Mn2NaF5 (space group P-1) (transition: Curie) was studied in r²SCAN fit to orders, Monte Carlo, where its Curie temperature TC by total-energy mapping equals 67 K.
Within r²SCAN fit to orders, Monte Carlo, NiMnS2 (space group R-3m) (transition: Curie) is found to have a Curie temperature TC by total-energy mapping of 578 K.
Within r²SCAN+U fit to orders, Monte Carlo, KNiRuO4 (space group P-1) (transition: Curie) is found to have a Curie temperature TC by total-energy mapping of 100 K.
monoclinic MnCoLa2O6 was studied in r²SCAN+U fit to orders, Monte Carlo, where its Curie temperature TC by total-energy mapping equals 238 K. In experiments on it, the Curie temperature is 226 K (double perovskite).
CrPdLiF6 (space group P-31c) was studied in r²SCAN+U fit to orders, Monte Carlo, where its Curie temperature TC by total-energy mapping equals 113 K.
TcVF6 (space group R-3) (transition: Curie) was studied in r²SCAN+U fit to orders, Monte Carlo, where its Curie temperature TC by total-energy mapping equals 290 K.
Within r²SCAN+U fit to orders, Monte Carlo, Rb2NiVCl6 (space group Fm-3m) (transition: Curie) is found to have a Curie temperature TC by total-energy mapping of 102 K.
CrCoKF6 (space group F-43m) (transition: Curie) was studied in r²SCAN+U fit to orders, Monte Carlo, where its Curie temperature TC by total-energy mapping equals 75 K.
Within r²SCAN fit to orders, Monte Carlo, Ba3Cr2O8 (space group C2) (transition: Curie) is found to have a Curie temperature TC by total-energy mapping of 23 K.
Within r²SCAN+U fit to orders, Monte Carlo, ordered NiBr0.5Cl1.5 (space group R-3m) (transition: Curie) is found to have a Curie temperature TC by total-energy mapping of 18 K.